First-principles data

[LAK on r2SCAN geometries] a-In–Ga–Zn–O with cation ratio In:Ga:Zn = 4:1:1, O atom (bonded to 1 In, 1 Ga and 2 Zn; 3.08 Å from the defect) at an O vacancy with one H 3.7 Å away (charge -1; as H on metal; the missing O was bonded to 4 In; the metals nearest to the vacant site are Ga at 1.7 Å, In at 1.7 Å, In at 1.8 Å, In at 3.2 Å and Zn at 3.6 Å) (remark: such values missed their lab check; a learned potential made the glass; it may ionize in a larger cell; metals trap two of the electrons, and in HSE06 such forms are almost never as stable as charge +1): ¹⁷O quadrupolar coupling constant C_Q = 2.65 MHz
[r²SCAN] non-crystalline In-Zn oxide of metal composition In:Zn = 2:1, O atom (bonded to 3 In and 1 Zn; 3.34 Å from the defect) at an O vacancy holding one H (charge -1; as H on metal; the missing O was bonded to 3 In; nearest metals In at 1.8 Å, In at 2.0 Å, In at 3.0 Å, In at 3.5 Å and Zn at 3.5 Å) (remark: such values missed their lab check; a learned potential made the glass; it may ionize in a larger cell; metals trap two of the electrons, and in HSE06 such forms are almost never as stable as charge +1; includes a lasting rearrangement of the glass): ¹⁷O quadrupolar coupling constant C_Q = -2.31 MHz, EFG tensor asymmetry = 0.34
[r²SCAN] a-In–Ga–Zn–O with cation ratio In:Ga:Zn = 1:1:4, O atom (bonded to 1 In and 3 Zn; 3.20 Å from the defect) at an O vacancy (charge 0; the missing O was bonded to 4 Zn; nearest metals Zn at 1.6 Å, Zn at 1.7 Å, Zn at 1.8 Å, Zn at 1.8 Å and Ga at 3.5 Å) (remark: such values missed their lab check; a learned potential made the glass): ¹⁷O quadrupolar coupling constant C_Q = -2.05 MHz, EFG tensor asymmetry = 0.89
[HSE06 on r2SCAN geometries] non-crystalline Ga-Zn oxide of metal composition Ga:Zn = 2:1, O atom (bonded to 2 Ga and 1 Zn; 3.84 Å from the defect) at interstitial H (charge -1; as H on metal; nearest metals Ga at 1.5 Å, Ga at 2.5 Å, Ga at 2.8 Å, Ga at 3.0 Å and Ga at 3.1 Å) (remark: such values missed their lab check; a learned potential made the glass; usually not the lowest form at this charge): ¹⁷O quadrupolar coupling constant C_Q = 5.84 MHz